formula & case & method & remark & result \\
\hline
a-Al-Zr-Si-Mg-O (cation ratio Al:Zr:Si:Mg = 52:20:19:9) & - & r2SCAN+rVV10 & a learned potential made the glass & mean Born charge (Al) 2.85 e; mean Born charge (Mg) 2.08 e; mean Born charge (O) -1.95 e; mean Born charge (Si) 3.27 e; mean Born charge (Zr) 4.57 e \\
amorphous ZrO2 & H on O's site, mean over sites & DFT-HSE06 & this method failed its lab check; a learned potential made the glass; only 3 of 6 sites gave a value & effective correlation energy U (charge 0) -0.01 eV \\